First-principles data

| Crystal | Space group | System | Functional | Result |
|---|---|---|---|---|
| RhPtNiGa | F-43m | (110) slab, 8.4 Å slab | PBEsol+DMFT | max. long-lived d moment (PM state) 0.721 μB; instantaneous d-shell moment (maximum over sites) 1.193 μB; quasiparticle mass enhancement factor m*/mb 1.982 |
| Heusler TiCo2Al | Fm-3m | Sn(Al) defect, 1 in every 8 substituted | PBEsol+DMFT | max. long-lived d moment (PM state) 0.430 μB; instantaneous d-shell moment (maximum over sites) 1.583 μB |
| MnGe2 | Fmmm | - | PBEsol+DMFT | max. long-lived d moment (PM state) 1.246 μB; instantaneous d-shell moment (maximum over sites) 2.222 μB; quasiparticle mass enhancement factor m*/mb 3.595 |
| orthorhombic lanthanum manganite | - | - | PBEsol+DMFT | max. long-lived d moment (PM state) 3.862 μB; instantaneous d-shell moment (maximum over sites) 3.997 μB |
| vanadium disulfide | Cmce | nanosheet, 2-layer slab | PBEsol+DMFT | max. long-lived d moment (PM state) 0.459 μB; instantaneous d-shell moment (maximum over sites) 1.804 μB; quasiparticle mass enhancement factor m*/mb 1.481 |
| TaFeRhZn | F-43m | - | PBEsol+DMFT | max. long-lived d moment (PM state) 0.167 μB; instantaneous d-shell moment (maximum over sites) 1.704 μB; quasiparticle mass enhancement factor m*/mb 1.366 |
| IrRhAl4 | C2/m | (010) surface, 5.4 Å film | PBEsol+DMFT | max. long-lived d moment (PM state) 0.042 μB; instantaneous d-shell moment (maximum over sites) 1.125 μB; quasiparticle mass enhancement factor m*/mb 1.022 |
| Ag2InNiF8 | P2/m | In(Ag)^{×} defect, 24-atom supercell | PBEsol+DMFT | max. long-lived d moment (PM state) 1.945 μB; instantaneous d-shell moment (maximum over sites) 1.959 μB |
| LaRuCo2 | R3m | (11-20) slab, 6.2 Å slab | PBEsol+DMFT | max. long-lived d moment (PM state) 1.358 μB; instantaneous d-shell moment (maximum over sites) 1.791 μB; quasiparticle mass enhancement factor m*/mb 3.159 |
| Ir2CoZn | I-4m2 | - | PBEsol+DMFT | max. long-lived d moment (PM state) 0.305 μB; instantaneous d-shell moment (maximum over sites) 1.497 μB; quasiparticle mass enhancement factor m*/mb 1.313 |
| WTiO4 | I-4m2 | F(O) defect (next to 2 Ti and 1 W), x_F = 5% | PBEsol+DMFT | max. long-lived d moment (PM state) 0.035 μB; instantaneous d-shell moment (maximum over sites) 1.246 μB |
| LaCrOSe2 | C2/m | Pt substituting for Cr (12-fold site), 1 in 6 | PBEsol+DMFT | max. long-lived d moment (PM state) 3.377 μB; instantaneous d-shell moment (maximum over sites) 3.584 μB |
| α-bismuth ferrite | - | Hf(Fe) defect, 1 in every 6 substituted | PBEsol+DMFT | max. long-lived d moment (PM state) 4.750 μB; instantaneous d-shell moment (maximum over sites) 4.773 μB |
| CaCo3V4O12 | Im-3 | - | PBEsol+DMFT | max. long-lived d moment (PM state) 2.786 μB; instantaneous d-shell moment (maximum over sites) 2.841 μB |
| MnB2GeO6 | R-3 | - | PBEsol+DMFT | max. long-lived d moment (PM state) 4.876 μB; instantaneous d-shell moment (maximum over sites) 4.888 μB |
| Ag2RhI6 | R-3 | - | PBEsol+DMFT | max. long-lived d moment (PM state) 0.000 μB; instantaneous d-shell moment (maximum over sites) 1.122 μB; quasiparticle mass enhancement factor m*/mb 1.005 |
| kesterite CZTSe | I-4 | Co(Cu) defect (site 1 of 2), 1 in every 8 substituted | PBEsol+DMFT | max. long-lived d moment (PM state) 1.924 μB; instantaneous d-shell moment (maximum over sites) 1.992 μB |
| Ni7Cu2 | P-31m | - | PBEsol+DMFT | max. long-lived d moment (PM state) 0.328 μB; instantaneous d-shell moment (maximum over sites) 1.025 μB; quasiparticle mass enhancement factor m*/mb 2.215 |
| CaCu6O8 | Fm-3m | neutral Cu vacancy, 30-atom cell | PBEsol+DMFT | max. long-lived d moment (PM state) 0.606 μB; instantaneous d-shell moment (maximum over sites) 0.889 μB |
| TaMn2B4 | Immm | - | PBEsol+DMFT | max. long-lived d moment (PM state) 1.481 μB; instantaneous d-shell moment (maximum over sites) 2.330 μB |
| Ta4Nb3N7 | P-6m2 | C substituting for N (site 4 of 4), 14.3% C | PBEsol+DMFT | max. long-lived d moment (PM state) 0.055 μB; instantaneous d-shell moment (maximum over sites) 1.573 μB |
| Pd6In2SnSb | Pmm2 | - | PBEsol+DMFT | max. long-lived d moment (PM state) 0.017 μB; instantaneous d-shell moment (maximum over sites) 0.683 μB; quasiparticle mass enhancement factor m*/mb 1.017 |
| Zr3Pd3GeSi2 | Imm2 | - | PBEsol+DMFT | max. long-lived d moment (PM state) 0.002 μB; instantaneous d-shell moment (maximum over sites) 0.850 μB |
| YRh4NiGa2 | P4/mmm | - | PBEsol+DMFT | max. long-lived d moment (PM state) 0.643 μB; instantaneous d-shell moment (maximum over sites) 1.191 μB |